First-principles data

aqueous cleavage of the Si-N bond of Si(NH2)3-NHSiH3 (a cluster model of silicon nitride) by NH2OH (by its O), 3 further explicit waters, etchant at 1 mol/L, associative path by ωB97M-V/SMD//B3LYP-D4 (remark: this method missed its lab check; the change with temperature is unreliable; ωB97M-V's Si-N barriers are far below those from measured etch rates) → Gibbs energy barrier at 80 °C (largest rise from the reactants or any minimum reached first) 81.4 kJ/mol, log10 of the Eyring rate per bond in s⁻¹ (80 °C, 1 mol/L of etchant) 0.8
breaking of the silicon–silicon bond in Si(SiH3)2(OH)-SiH3 (a molecular model of silicon) by the F⁻ anion with the NH4⁺ cation in water, 3 further explicit waters, etchant at 1 mol/L, its parts already together, associative path by ωB97M-V/SMD//B3LYP-D4 (remark: this method missed its lab check; the change with temperature is unreliable) → Gibbs energy barrier at 80 °C (largest rise from the reactants or any minimum reached first) 73.5 kJ/mol, log10 of the Eyring rate per bond in s⁻¹ (80 °C, 1 mol/L of preassociated etchant) 2.0
HF attack on cyclic Si(OH)2O(SiH2O)2 (a molecular model of strained SiO2) in aqueous solution with cleavage of the Si–O bond at Si(OH)2-O, 3 further explicit waters, etchant at 1 mol/L, associative path by ωB97M-V/SMD//B3LYP-D4 (remark: this method missed its lab check; the change with temperature is unreliable) → Gibbs energy barrier at 80 °C (largest rise from the reactants or any minimum reached first) 63.4 kJ/mol, log10 of the Eyring rate per bond in s⁻¹ (80 °C, 1 mol/L of etchant) 3.5
wet-etch step in which aqueous F⁻ breaks the Si-Ge bond of the SiGe cluster model SiH(GeH3)(SiH3)-GeH3, 3 further explicit waters, etchant at 1 mol/L, associative path by ωB97M-V/SMD//B3LYP-D4 (remark: this method missed its lab check; the change with temperature is unreliable; ωB97M-V's barriers for Ge and SiGe are far above those from measured etch rates) → Gibbs energy barrier at 80 °C (largest rise from the reactants or any minimum reached first) 105.6 kJ/mol, log10 of the Eyring rate per bond in s⁻¹ (80 °C, 1 mol/L of etchant) -2.7
breaking of the Si-N bond in a cluster model of SiBN, Si(NH2)3-NHBH2, on reaction with HF2⁻ in the aqueous phase, 3 further explicit waters, etchant at 1 mol/L, associative path by ωB97M-V/SMD//B3LYP-D4 (remark: this method missed its lab check; the change with temperature is unreliable; probably overstates the barrier, as another protonated group would leave first; a lower path may exist; ωB97M-V's Si-N barriers are far below those from measured etch rates) → Gibbs energy barrier at 80 °C (largest rise from the reactants or any minimum reached first) 88.4 kJ/mol, log10 of the Eyring rate per bond in s⁻¹ (80 °C, 1 mol/L of etchant) -0.2
aqueous cleavage of the Si-Si bond of SiH-Si across the dimer of a nine-atom cage cut from Si(100) and capped with H (a cluster model of silicon) by HF, 3 further explicit waters, etchant at 1 mol/L, direct path with no adduct by ωB97M-V/SMD//B3LYP-D4 (remark: this method missed its lab check; the change with temperature is unreliable; rough, as its top isn't a saddle) → Gibbs energy barrier at 80 °C (largest rise from the reactants or any minimum reached first) 104.2 kJ/mol, log10 of the Eyring rate per bond in s⁻¹ (80 °C, 1 mol/L of etchant) -2.5
aqueous cleavage of the Si-H bond of Si(AsH2)(SiH3)(OH)-H (a cluster model of silicon with arsenic) by HF, 3 further explicit waters, etchant at 1 mol/L, associative path by ωB97M-V/SMD//B3LYP-D4 (remark: this method missed its lab check; the change with temperature is unreliable) → Gibbs energy barrier at 80 °C (largest rise from the reactants or any minimum reached first) 76.5 kJ/mol, log10 of the Eyring rate per bond in s⁻¹ (80 °C, 1 mol/L of etchant) 1.6
Si-O bond breaking by H2O in the water-solvated Si(OH)3-OSi(OH)3 cluster model of SiO2, 4 further explicit waters, in pure water, associative path by ωB97M-V/SMD//B3LYP-D4 (remark: this method missed its lab check; the change with temperature is unreliable) → Gibbs energy barrier at 80 °C (largest rise from the reactants or any minimum reached first) 91.2 kJ/mol, log10 of the Eyring rate per bond in s⁻¹ (80 °C, in pure water) -0.6, Gibbs energy barrier at 160 °C (largest rise from the reactants or any minimum reached first) 110.4 kJ/mol, log10 of the Eyring rate per bond in s⁻¹ (160 °C, in pure water) -0.4
Si–H bond-breaking reaction of SiH(GeH3)2–H, a cluster model for SiGe, with HF2⁻(aq), 3 further explicit waters, etchant at 1 mol/L, associative path by ωB97M-V/SMD//B3LYP-D4 (remark: this method missed its lab check; the change with temperature is unreliable) → Gibbs energy barrier at 80 °C (largest rise from the reactants or any minimum reached first) 89.1 kJ/mol, log10 of the Eyring rate per bond in s⁻¹ (80 °C, 1 mol/L of etchant) -0.3
aqueous cleavage of the Si-C bond of SiF-CH2 at a corner of the cage Si4(CH2)6, whose other corners bear H (a cluster model of SiC) by water, 3 further explicit waters, in pure water, associative path by ωB97M-V/SMD//B3LYP-D4 (remark: this method missed its lab check; the change with temperature is unreliable) → Gibbs energy barrier at 80 °C (largest rise from the reactants or any minimum reached first) 198.1 kJ/mol, log10 of the Eyring rate per bond in s⁻¹ (80 °C, in pure water) -16.4, Gibbs energy barrier at 160 °C (largest rise from the reactants or any minimum reached first) 209.8 kJ/mol, log10 of the Eyring rate per bond in s⁻¹ (160 °C, in pure water) -12.4
wet-etch step in which aqueous F⁻ breaks the Si-N bond of the SiCN cluster model Si(CH3)(OH)2-NHSiH3, 3 further explicit waters, etchant at 1 mol/L, associative path by ωB97M-V/SMD//B3LYP-D4 (remark: this method missed its lab check; the change with temperature is unreliable; ωB97M-V's Si-N barriers are far below those from measured etch rates) → Gibbs energy barrier at 80 °C (largest rise from the reactants or any minimum reached first) 90.8 kJ/mol, log10 of the Eyring rate per bond in s⁻¹ (80 °C, 1 mol/L of etchant) -0.6
aqueous cleavage of the Si-O bond of Si(CH(CH3)2)(OH)2-OSiH3 (a cluster model of a low-k film or a silane's monolayer) by OH⁻, 3 further explicit waters, etchant at 1 mol/L, associative path by ωB97M-V/SMD//B3LYP-D4 (remark: this method missed its lab check; the change with temperature is unreliable) → Gibbs energy barrier at 80 °C (largest rise from the reactants or any minimum reached first) 58.0 kJ/mol, log10 of the Eyring rate per bond in s⁻¹ (80 °C, 1 mol/L of etchant) 4.3
the aqueous oxidation of the Ge-Si bond of Ge(SiH3)(OH)2-SiH3 (a cluster model of SiGe) by H2O2, no further explicit waters, etchant at 1 mol/L, one-step oxidation by ωB97M-V/SMD//B3LYP-D4 (remark: this method missed its lab check; the change with temperature is unreliable; B3LYP-D4 and ωB97M-V disagree, so the saddle may be misplaced; a lower path may exist; probably too high, as this functional overestimates saddles with a long O-O bond; ωB97M-V's barriers for Ge and SiGe are far above those from measured etch rates) → Gibbs energy barrier at 80 °C (largest rise from the reactants or any minimum reached first) 166.7 kJ/mol, log10 of the Eyring rate per bond in s⁻¹ (80 °C, 1 mol/L of etchant) -11.8
cleavage of the Zr–O bond by H3PO4 in water for the ZrF3-OZr(OH)3 cluster model of ZrO2, 3 further explicit waters, etchant at 1 mol/L, a path on which the metal first binds the new group by ωB97M-V/SMD//B3LYP-D4 (remark: this method missed its lab check; the change with temperature is unreliable; the metal has fewer neighbors than in many solids, so may react far more easily than its film; the metal may hold too few waters; ωB97M-V's barriers on metals are below measured ones; forms with a further bridge, which can be much lower, were left out) → Gibbs energy barrier at 80 °C (largest rise from the reactants or any minimum reached first) 62.7 kJ/mol, log10 of the Eyring rate per bond in s⁻¹ (80 °C, 1 mol/L of etchant) 3.6, Gibbs energy barrier at 160 °C (largest rise from the reactants or any minimum reached first) 62.4 kJ/mol, log10 of the Eyring rate per bond in s⁻¹ (160 °C, 1 mol/L of etchant) 5.4
aqueous oxidation of the Si-Ge bond of Si(GeH3)(OH)2-GeH3 (a cluster model of SiGe) by peracetic acid with HF, 3 further explicit waters, etchant at 1 mol/L, its parts already together, multistep oxidation by ωB97M-V/SMD//B3LYP-D4 (remark: this method missed its lab check; the change with temperature is unreliable; ωB97M-V's barriers for Ge and SiGe are far above those from measured etch rates) → Gibbs energy barrier at 80 °C (largest rise from the reactants or any minimum reached first) 93.1 kJ/mol, log10 of the Eyring rate per bond in s⁻¹ (80 °C, 1 mol/L of preassociated etchant) -0.9
aqueous cleavage of the B-O bond of [B(OH)2(OOH)-OH]⁻ by H2O2 (keeping its O-O bond), 3 further explicit waters, etchant at 1 mol/L, dissociative path by ωB97M-V/SMD//B3LYP-D4 (remark: this method missed its lab check; the change with temperature is unreliable) → Gibbs energy barrier at 80 °C (largest rise from the reactants or any minimum reached first) 74.6 kJ/mol, log10 of the Eyring rate per bond in s⁻¹ (80 °C, 1 mol/L of etchant) 1.8
aqueous cleavage of the Si-Si bond of SiH(NH2)2-SiH3 (a cluster model of silicon-rich nitride) by OH⁻, 3 further explicit waters, etchant at 1 mol/L, associative path by ωB97M-V/SMD//B3LYP-D4 (remark: this method missed its lab check; the change with temperature is unreliable) → Gibbs energy barrier at 80 °C (largest rise from the reactants or any minimum reached first) 54.7 kJ/mol, log10 of the Eyring rate per bond in s⁻¹ (80 °C, 1 mol/L of etchant) 4.8
breaking of the Ge-O bond in a cluster model of GeO2, GeCl(OH)2-OGeH3, on reaction with HF2⁻ in the aqueous phase, 3 further explicit waters, etchant at 1 mol/L, associative path by ωB97M-V/SMD//B3LYP-D4 (remark: this method missed its lab check; the change with temperature is unreliable) → Gibbs energy barrier at 80 °C (largest rise from the reactants or any minimum reached first) 36.7 kJ/mol, log10 of the Eyring rate per bond in s⁻¹ (80 °C, 1 mol/L of etchant) 7.4
hydrolytic cleavage of the silicon–germanium bond of the SiGe model compound Si(GeH3)(OH)2-GeH3 facilitated by aqueous HF, 3 further explicit waters, etchant at 1 mol/L, direct path with no adduct by ωB97M-V/SMD//B3LYP-D4 (remark: this method missed its lab check; the change with temperature is unreliable; ωB97M-V's barriers for Ge and SiGe are far above those from measured etch rates) → Gibbs energy barrier at 80 °C (largest rise from the reactants or any minimum reached first) 97.5 kJ/mol, log10 of the Eyring rate per bond in s⁻¹ (80 °C, 1 mol/L of etchant) -1.6
aqueous cleavage of the Si-O bond of Si(CH3)-O at a corner of the cage Si4O6, whose other corners bear H (a cluster model of a low-k organosilicate) by H3PO4, 3 further explicit waters, etchant at 1 mol/L, associative path by ωB97M-V/SMD//B3LYP-D4 (remark: this method missed its lab check; the change with temperature is unreliable) → Gibbs energy barrier at 80 °C (largest rise from the reactants or any minimum reached first) 83.7 kJ/mol, log10 of the Eyring rate per bond in s⁻¹ (80 °C, 1 mol/L of etchant) 0.5, Gibbs energy barrier at 160 °C (largest rise from the reactants or any minimum reached first) 101.0 kJ/mol, log10 of the Eyring rate per bond in s⁻¹ (160 °C, 1 mol/L of etchant) 0.8
aqueous cleavage of the Si-N bond of Si(SiH3)(NH2)2-NHSiH3 (a cluster model of silicon-rich nitride) by HF with H3O⁺, 3 further explicit waters, etchant at 1 mol/L, its parts already together, associative path by ωB97M-V/SMD//B3LYP-D4 (remark: this method missed its lab check; the change with temperature is unreliable; probably overstates the barrier, as another protonated group would leave first; ωB97M-V's Si-N barriers are far below those from measured etch rates) → Gibbs energy barrier at 80 °C (largest rise from the reactants or any minimum reached first) 37.1 kJ/mol, log10 of the Eyring rate per bond in s⁻¹ (80 °C, 1 mol/L of preassociated etchant) 7.4
breaking of the Si-Ge bond in a cluster model of SiGe, SiF3-GeH3, on reaction with OH⁻ in the aqueous phase, 3 further explicit waters, etchant at 1 mol/L, associative path by ωB97M-V/SMD//B3LYP-D4 (remark: this method missed its lab check; the change with temperature is unreliable; ωB97M-V's barriers for Ge and SiGe are far above those from measured etch rates) → Gibbs energy barrier at 80 °C (largest rise from the reactants or any minimum reached first) 52.3 kJ/mol, log10 of the Eyring rate per bond in s⁻¹ (80 °C, 1 mol/L of etchant) 5.1
the aqueous cleavage of the Si-B bond of Si(OH)3-BH3⁻ (a cluster model of boron-doped silicon) by water, 3 further explicit waters, in pure water, direct path with no adduct by ωB97M-V/SMD//B3LYP-D4 (remark: this method missed its lab check; the change with temperature is unreliable) → Gibbs energy barrier at 80 °C (largest rise from the reactants or any minimum reached first) 155.5 kJ/mol, log10 of the Eyring rate per bond in s⁻¹ (80 °C, in pure water) -10.1, Gibbs energy barrier at 160 °C (largest rise from the reactants or any minimum reached first) 170.3 kJ/mol, log10 of the Eyring rate per bond in s⁻¹ (160 °C, in pure water) -7.6
HCl-induced Zr–O bond scission in Zr(OH)3-OSi(OH)3 (a cluster representing zirconium silicate) in water, 3 further explicit waters, etchant at 1 mol/L, its parts already together, a path on which the metal first binds the new group by ωB97M-V/SMD//B3LYP-D4 (remark: this method missed its lab check; the change with temperature is unreliable; the vibrations don't confirm a saddle; the metal has fewer neighbors than in many solids, so may react far more easily than its film; the metal may hold too few waters; ωB97M-V's barriers on metals are below measured ones; forms with a further bridge, which can be much lower, were left out) → Gibbs energy barrier at 80 °C (largest rise from the reactants or any minimum reached first) 72.3 kJ/mol, log10 of the Eyring rate per bond in s⁻¹ (80 °C, 1 mol/L of preassociated etchant) 2.2
attack by two HF(aq) on the SiN_x model cluster Si(NHSiH3)2(OH)-NHSiH3 with rupture of the Si–N bond, 3 further explicit waters, etchant at 1 mol/L, its parts already together, associative path by ωB97M-V/SMD//B3LYP-D4 (remark: this method missed its lab check; the change with temperature is unreliable; ωB97M-V's Si-N barriers are far below those from measured etch rates) → Gibbs energy barrier at 80 °C (largest rise from the reactants or any minimum reached first) 50.5 kJ/mol, log10 of the Eyring rate per bond in s⁻¹ (80 °C, 1 mol/L of preassociated etchant) 5.4
the aqueous oxidation of the Si-H bond of Si(OH)3-H by peracetic acid, 3 further explicit waters, etchant at 1 mol/L, multistep oxidation by ωB97M-V/SMD//B3LYP-D4 (remark: this method missed its lab check; the change with temperature is unreliable; probably too high, as this functional overestimates saddles with a long O-O bond) → Gibbs energy barrier at 80 °C (largest rise from the reactants or any minimum reached first) 113.4 kJ/mol, log10 of the Eyring rate per bond in s⁻¹ (80 °C, 1 mol/L of etchant) -3.9
the aqueous cleavage of the Sn-O bond of Sn(OH)3-OZn(OH)(H2O)2 (a cluster model of an oxide of In, Ga, Zn or Sn, such as IGZO or ITO) by HF with H3O⁺, 3 further explicit waters, etchant at 1 mol/L, its parts already together, a path on which the metal first binds the new group by ωB97M-V/SMD//B3LYP-D4 (remark: this method missed its lab check; the change with temperature is unreliable; the metal has fewer neighbors than in many solids, so may react far more easily than its film; the metal may hold too few waters; ωB97M-V's barriers on metals are below measured ones; forms with a further bridge, which can be much lower, were left out) → Gibbs energy barrier at 80 °C (largest rise from the reactants or any minimum reached first) 41.6 kJ/mol, log10 of the Eyring rate per bond in s⁻¹ (80 °C, 1 mol/L of preassociated etchant) 6.7
the aqueous cleavage of the Si-Si bond of Si(OSiH3)(SiH3)(OH)-SiH3 (a cluster model of silicon with oxygen) by HF, 3 further explicit waters, etchant at 1 mol/L, associative path by ωB97M-V/SMD//B3LYP-D4 (remark: this method missed its lab check; the change with temperature is unreliable) → Gibbs energy barrier at 80 °C (largest rise from the reactants or any minimum reached first) 83.0 kJ/mol, log10 of the Eyring rate per bond in s⁻¹ (80 °C, 1 mol/L of etchant) 0.6
aqueous cleavage of the Ge-N bond of Ge(OH)3-NHGeH3 (a cluster model of germanium oxynitride) by F⁻, 3 further explicit waters, etchant at 1 mol/L, associative path by ωB97M-V/SMD//B3LYP-D4 (remark: this method missed its lab check; the change with temperature is unreliable) → Gibbs energy barrier at 80 °C (largest rise from the reactants or any minimum reached first) 62.1 kJ/mol, log10 of the Eyring rate per bond in s⁻¹ (80 °C, 1 mol/L of etchant) 3.7
H2O2-induced oxidation in water of the Ga–As linkage in a Ga(OH)2(H2O)–AsH2 cluster representing GaAs, 4 further explicit waters, etchant at 1 mol/L, multistep oxidation by ωB97M-V/SMD//B3LYP-D4 (remark: this method missed its lab check; the change with temperature is unreliable; probably too high, as this functional overestimates saddles with a long O-O bond; the metal has fewer neighbors than in many solids, so may react far more easily than its film; the metal may hold too few waters; ωB97M-V's barriers on metals are below measured ones) → Gibbs energy barrier at 80 °C (largest rise from the reactants or any minimum reached first) 116.9 kJ/mol, log10 of the Eyring rate per bond in s⁻¹ (80 °C, 1 mol/L of etchant) -4.4
Si–N bond cleavage by H3PO4 at Si(NH2)2-NH in the Si(NH2)2NH(SiH2NH)2 ring (silicon nitride cluster model) in aqueous solution, 3 further explicit waters, etchant at 1 mol/L, associative path by ωB97M-V/SMD//B3LYP-D4 (remark: this method missed its lab check; the change with temperature is unreliable; ωB97M-V's Si-N barriers are far below those from measured etch rates) → Gibbs energy barrier at 80 °C (largest rise from the reactants or any minimum reached first) 18.2 kJ/mol, log10 of the Eyring rate per bond in s⁻¹ (80 °C, 1 mol/L of etchant) 10.2, Gibbs energy barrier at 160 °C (largest rise from the reactants or any minimum reached first) 35.1 kJ/mol, log10 of the Eyring rate per bond in s⁻¹ (160 °C, 1 mol/L of etchant) 8.7
attack by HF2⁻(aq) on the SiON model cluster Si(NHSiH3)(OSiH3)(OH)-NHSiH3 with rupture of the Si–N bond, 3 further explicit waters, etchant at 1 mol/L, associative path by ωB97M-V/SMD//B3LYP-D4 (remark: this method missed its lab check; the change with temperature is unreliable; ωB97M-V's Si-N barriers are far below those from measured etch rates) → Gibbs energy barrier at 80 °C (largest rise from the reactants or any minimum reached first) 54.1 kJ/mol, log10 of the Eyring rate per bond in s⁻¹ (80 °C, 1 mol/L of etchant) 4.9